Crystal	Symmetry	System	Theory	Remark	Result
Au7Al	I4/mmm	-	PBEsol	-	average DOS within approximately ±0.2 eV of the Fermi level 0.284 states/eV per atom
InHf3Bi5	P6/mmm	-	rMS-RPBEl	doubtful	average DOS within approximately ±0.2 eV of the Fermi level 0.668 states/eV per atom
HfTiMoPd	P4mm	-	HSE06	-	average DOS within approximately ±0.2 eV of the Fermi level 0.457 states/eV per atom; average vF 5.576 10⁵ m/s
ScCdGa	P-6m2	-	PBEsol	-	average DOS within approximately ±0.2 eV of the Fermi level 0.657 states/eV per atom; average vF 4.656 10⁵ m/s
ScAgSi	P-62m	-	rev-vdW-DF2	-	average DOS within approximately ±0.2 eV of the Fermi level 0.202 states/eV per atom
TiCo8	I4/mmm	-0.8% uniaxial strain along [001]	PBEsol	-	average DOS within approximately ±0.2 eV of the Fermi level 1.135 states/eV per atom; spin polarization ratio near the Fermi energy -60.85 %; largest atomic spin magnetic moment 1.377 Bohr magnetons; E_strain 0.421 meV/atom; stress along the uniaxial loading direction (positive for tension) -1.350 GPa
Ru2IrCo3Ni2	Pmmm	-1.5% biaxial strain in the (001) plane	PBEsol	-	average DOS within approximately ±0.2 eV of the Fermi level 1.246 states/eV per atom; spin polarization ratio near the Fermi energy -11.53 %; largest atomic spin magnetic moment 1.474 Bohr magnetons; E_strain 7.009 meV/atom; avg. in-plane stress (+ = tension) -6.400 GPa
YGe3	Cmcm	+2% biaxial strain in the (100) plane	r2SCAN	-	average DOS within approximately ±0.2 eV of the Fermi level 0.301 states/eV per atom; E_strain 8.029 meV/atom; avg. in-plane stress (+ = tension) 3.079 GPa
Sr4Se3	R-3m	-	optB86b-vdW	-	average DOS within approximately ±0.2 eV of the Fermi level 0.278 states/eV per atom
Mg2Ti4CN	P-3m1	-3% uniaxial strain along [0001], other dimensions held	HSE06	-	average DOS within approximately ±0.2 eV of the Fermi level 0.401 states/eV per atom
Ba2PtFeZn6	Fm-3m	-	LDA	-	average DOS within approximately ±0.2 eV of the Fermi level 0.521 states/eV per atom
CdO	Pm-3m	at 6 GPa	LDA	-	average DOS within approximately ±0.2 eV of the Fermi level 0.221 states/eV per atom; average vF 1.689 10⁵ m/s
WAs	Pnma	-	mBEEF	-	average DOS within approximately ±0.2 eV of the Fermi level 0.400 states/eV per atom
rhodium silicide	C2/m	-	LDA	-	average DOS within approximately ±0.2 eV of the Fermi level 0.209 states/eV per atom; average vF 4.045 10⁵ m/s
Hf2FeIr3	Cmmm	+1.5% uniaxial strain along [001]	PBEsol+SOC	-	average DOS within approximately ±0.2 eV of the Fermi level 0.818 states/eV per atom; largest atomic spin magnetic moment 1.917 Bohr magnetons; maximum absolute local orbital moment 0.078 Bohr magnetons
Co2Pd2Ni	I4mm	-	optPBE-vdW	-	average DOS within approximately ±0.2 eV of the Fermi level 1.104 states/eV per atom; spin polarization ratio near the Fermi energy -63.13 %; largest atomic spin magnetic moment 1.753 Bohr magnetons